First-principles data

slab model of the monoclinic HfO₂ (1̄11) surface (P21/c, free-standing, 5 cation layers), per face and per 44 Å² cell: 2 O exchanged, each for 2 F
functional: one-shot HSE06 on r2SCAN+rVV10 orbitals and geometries
remark: not checked against measurements; the k-mesh can miss a band edge
EA (bulk band edge, mean of both faces): 3.30 eV

slab model of the monoclinic Hf₀.₅Zr₀.₅O₂ (1̄11) surface (P21/c, free-standing, 4 cation layers), alternating Hf/Zr atomic layers, clean surfaces
functional: HSE06 on r2SCAN+rVV10 geometries
remark: not checked against measurements; the k-mesh can miss a band edge
EA (bulk band edge, mean of both faces): 2.55 eV

unsupported 8-cation-layer ZrO₂ (011) slab cleaved from the centrosymmetric orthorhombic Pbcn phase, indexing cell 5.0 Å × 5.6 Å × 5.2 Å, H₂O uptake of 2 per 38 Å² per side
functional: r2SCAN+rVV10
remark: not checked against measurements; the Pbcn crystal isn't quite a minimum; it may have no barrier to the lower form; sensitive to the arrangement of H; only metastable; the k-mesh can miss a band edge
EA (bulk band edge, mean of both faces): 2.13 eV

free-standing wurtzite (P6_3mc) AlN(0001) slab with 6 cation layers, (2×2) cell, F⁻(ads) on the + face, H⁺(ads) on the − face, 3 of each per 33 Å²
functional: r2SCAN+rVV10
remark: not checked against measurements; sensitive to the arrangement of H; the k-mesh can miss a band edge
electron affinity χ of the positively poled surface, referenced to the bulk conduction band minimum: 4.72 eV
depth of the bulk conduction band minimum below the vacuum level of the negative polar face: -0.65 eV

isolated slab of 6 cation layers cleaved from bulk rutile TiO₂ (P42/mnm) along the (100) plane, 2×2 in-plane cell, uptake of 3 HF per face per 54 Å²
functional: r2SCAN+rVV10
remark: not checked against measurements; sensitive to the arrangement of H; the k-mesh can miss a band edge
EA (bulk band edge, mean of both faces): 5.42 eV

unsupported ZnO(100) film (NaCl structure, Fm-3m, 6 cation layers), without adsorbed species
functional: one-shot HSE06 on r2SCAN+rVV10 orbitals and geometries
remark: not checked against measurements; the k-mesh can miss a band edge
EA (bulk band edge, mean of both faces): 3.54 eV